We ran r2SCAN + SOC on electrons in Ba5SrS6 (space group C2/m) and found that its absolute Seebeck coefficient S(T = 600 K) at doping level N = 1e+18 cm⁻³ is -592 uV/K, its absolute Seebeck coefficient S(T = 600 K) at doping level N = 1e+19 cm⁻³ is -394 uV/K, its absolute Seebeck coefficient S(T = 600 K) at doping level N = 1e+20 cm⁻³ is -204 uV/K and its absolute Seebeck coefficient S(T = 600 K) at doping level N = 1e+21 cm⁻³ is -59 uV/K.

When electrons in SnB2O3F2 (space group P31m) is calculated with r2SCAN + SOC, the absolute Seebeck coefficient S(T = 600 K) at doping level N = 1e+18 cm⁻³ is -712 uV/K, the absolute Seebeck coefficient S(T = 600 K) at doping level N = 1e+19 cm⁻³ is -514 uV/K, the absolute Seebeck coefficient S(T = 600 K) at doping level N = 1e+20 cm⁻³ is -318 uV/K and the absolute Seebeck coefficient S(T = 600 K) at doping level N = 1e+21 cm⁻³ is -140 uV/K.

When hole carriers in Lu<sub>3</sub>TaO<sub>7</sub> (space group P-1) is calculated with r2SCAN + SOC, the absolute Seebeck coefficient S(T = 600 K) at doping level N = 1e+18 cm⁻³ is 758 uV/K, the absolute Seebeck coefficient S(T = 600 K) at doping level N = 1e+19 cm⁻³ is 559 uV/K, the absolute Seebeck coefficient S(T = 600 K) at doping level N = 1e+20 cm⁻³ is 362 uV/K and the absolute Seebeck coefficient S(T = 600 K) at doping level N = 1e+21 cm⁻³ is 172 uV/K.

When electrons in Be5Te3Se2 (space group I-4m2) is calculated with HSE06 + SOC, the absolute Seebeck coefficient S(T = 600 K) at doping level N = 1e+18 cm⁻³ is -540 uV/K, the absolute Seebeck coefficient S(T = 600 K) at doping level N = 1e+19 cm⁻³ is -344 uV/K, the absolute Seebeck coefficient S(T = 600 K) at doping level N = 1e+20 cm⁻³ is -168 uV/K and the absolute Seebeck coefficient S(T = 600 K) at doping level N = 1e+21 cm⁻³ is -57 uV/K.

When holes in ErAl3(BO3)4 (space group R32) is calculated with hybrid DFT (HSE06) (remark: The holes are so heavy that they may hop rather than move in bands, which the calculation assumes), the absolute Seebeck coefficient S(T = 600 K) at doping level N = 1e+18 cm⁻³ is 932 uV/K, the absolute Seebeck coefficient S(T = 600 K) at doping level N = 1e+19 cm⁻³ is 734 uV/K, the absolute Seebeck coefficient S(T = 600 K) at doping level N = 1e+20 cm⁻³ is 536 uV/K and the absolute Seebeck coefficient S(T = 600 K) at doping level N = 1e+21 cm⁻³ is 341 uV/K.

We ran r2SCAN + SOC on hole carriers in Ba<sub>5</sub>As<sub>2</sub>O<sub>2</sub> (space group Ima2) and found that its absolute Seebeck coefficient S(T = 600 K) at doping level N = 1e+18 cm⁻³ is 680 uV/K, its absolute Seebeck coefficient S(T = 600 K) at doping level N = 1e+19 cm⁻³ is 481 uV/K, its absolute Seebeck coefficient S(T = 600 K) at doping level N = 1e+20 cm⁻³ is 284 uV/K and its absolute Seebeck coefficient S(T = 600 K) at doping level N = 1e+21 cm⁻³ is 95 uV/K.

We ran HSE06 + SOC on hole carriers in BiAuSeS (space group R3m) and found that its absolute Seebeck coefficient S(T = 600 K) at doping level N = 1e+18 cm⁻³ is 706 uV/K, its absolute Seebeck coefficient S(T = 600 K) at doping level N = 1e+19 cm⁻³ is 538 uV/K, its absolute Seebeck coefficient S(T = 600 K) at doping level N = 1e+20 cm⁻³ is 341 uV/K and its absolute Seebeck coefficient S(T = 600 K) at doping level N = 1e+21 cm⁻³ is 156 uV/K.

We ran HSE06 + SOC on hole carriers in BiCuOTe (space group P4/nmm) and found that its absolute Seebeck coefficient S(T = 600 K) at doping level N = 1e+18 cm⁻³ is -33 uV/K, its absolute Seebeck coefficient S(T = 600 K) at doping level N = 1e+19 cm⁻³ is 133 uV/K, its absolute Seebeck coefficient S(T = 600 K) at doping level N = 1e+20 cm⁻³ is 257 uV/K and its absolute Seebeck coefficient S(T = 600 K) at doping level N = 1e+21 cm⁻³ is 98 uV/K.

When hole carriers in Rb<sub>2</sub>BaMo<sub>2</sub>O<sub>8</sub> (space group R-3m) is calculated with HSE06 + SOC (remark: The holes are so heavy that they may hop rather than move in bands, which the calculation assumes), the absolute Seebeck coefficient S(T = 600 K) at doping level N = 1e+18 cm⁻³ is 834 uV/K, the absolute Seebeck coefficient S(T = 600 K) at doping level N = 1e+19 cm⁻³ is 635 uV/K, the absolute Seebeck coefficient S(T = 600 K) at doping level N = 1e+20 cm⁻³ is 438 uV/K and the absolute Seebeck coefficient S(T = 600 K) at doping level N = 1e+21 cm⁻³ is 244 uV/K.

We ran HSE06 + SOC on hole carriers in K<sub>4</sub>UO<sub>5</sub> (space group P-1) (remark: The holes are so heavy that they may hop rather than move in bands, which the calculation assumes) and found that its absolute Seebeck coefficient S(T = 600 K) at doping level N = 1e+18 cm⁻³ is 819 uV/K, its absolute Seebeck coefficient S(T = 600 K) at doping level N = 1e+19 cm⁻³ is 620 uV/K, its absolute Seebeck coefficient S(T = 600 K) at doping level N = 1e+20 cm⁻³ is 422 uV/K and its absolute Seebeck coefficient S(T = 600 K) at doping level N = 1e+21 cm⁻³ is 220 uV/K.

When hole carriers in RbYS<sub>2</sub> (space group R-3m) is calculated with r2SCAN + SOC, the absolute Seebeck coefficient S(T = 600 K) at doping level N = 1e+18 cm⁻³ is 655 uV/K, the absolute Seebeck coefficient S(T = 600 K) at doping level N = 1e+19 cm⁻³ is 458 uV/K, the absolute Seebeck coefficient S(T = 600 K) at doping level N = 1e+20 cm⁻³ is 268 uV/K and the absolute Seebeck coefficient S(T = 600 K) at doping level N = 1e+21 cm⁻³ is 114 uV/K.

We ran r2SCAN + SOC on holes in BaAl2Si2 (space group I4/mmm) (remark: The undoped crystal's own electrons and holes change the coefficient by 10 μV/K or more up to 10²¹ per cm³ at 300 K, up to 10²¹ at 600 K and up to 10²¹ at 900 K, and the second set's often at heavier doping and lower temperature too. Those values hang on the overlap, and on giving electrons and holes the same relaxation time. r2SCAN can close a real gap. HSE06 gives these bands no gap) and found that its absolute Seebeck coefficient S(T = 600 K) at doping level N = 1e+18 cm⁻³ is 2 uV/K, its absolute Seebeck coefficient S(T = 600 K) at doping level N = 1e+19 cm⁻³ is 2 uV/K, its absolute Seebeck coefficient S(T = 600 K) at doping level N = 1e+20 cm⁻³ is 2 uV/K and its absolute Seebeck coefficient S(T = 600 K) at doping level N = 1e+21 cm⁻³ is 2 uV/K.

We ran HSE06 + SOC on hole carriers in diopside (CaMgSi<sub>2</sub>O<sub>6</sub>) (space group C2/c) and found that its absolute Seebeck coefficient S(T = 600 K) at doping level N = 1e+18 cm⁻³ is 787 uV/K, its absolute Seebeck coefficient S(T = 600 K) at doping level N = 1e+19 cm⁻³ is 589 uV/K, its absolute Seebeck coefficient S(T = 600 K) at doping level N = 1e+20 cm⁻³ is 391 uV/K and its absolute Seebeck coefficient S(T = 600 K) at doping level N = 1e+21 cm⁻³ is 198 uV/K.

When electrons as charge carriers in SrCaGe (space group Pnma) is calculated with r2SCAN + SOC (remark: The undoped crystal's own electrons and holes change the coefficient by 10 μV/K or more up to 10¹⁸ per cm³ at 900 K, and the second set's often at heavier doping and lower temperature too. Those values hang on the gap, and on giving electrons and holes the same relaxation time. r2SCAN usually makes a gap too narrow. HSE06 gives these bands a gap of 0.86 eV), the absolute Seebeck coefficient S(T = 600 K) at doping level N = 1e+18 cm⁻³ is -462 uV/K, the absolute Seebeck coefficient S(T = 600 K) at doping level N = 1e+19 cm⁻³ is -270 uV/K, the absolute Seebeck coefficient S(T = 600 K) at doping level N = 1e+20 cm⁻³ is -118 uV/K and the absolute Seebeck coefficient S(T = 600 K) at doping level N = 1e+21 cm⁻³ is -79 uV/K.

We ran HSE06 + SOC on electrons as charge carriers in MgTe (space group R3m) and found that its absolute Seebeck coefficient S(T = 600 K) at doping level N = 1e+18 cm⁻³ is -370 uV/K, its absolute Seebeck coefficient S(T = 600 K) at doping level N = 1e+19 cm⁻³ is -185 uV/K and its absolute Seebeck coefficient S(T = 600 K) at doping level N = 1e+20 cm⁻³ is -93 uV/K.

We ran HSE06 + SOC on electrons in CsSbF6 (space group R-3) and found that its absolute Seebeck coefficient S(T = 600 K) at doping level N = 1e+18 cm⁻³ is -555 uV/K, its absolute Seebeck coefficient S(T = 600 K) at doping level N = 1e+19 cm⁻³ is -358 uV/K, its absolute Seebeck coefficient S(T = 600 K) at doping level N = 1e+20 cm⁻³ is -174 uV/K and its absolute Seebeck coefficient S(T = 600 K) at doping level N = 1e+21 cm⁻³ is -48 uV/K.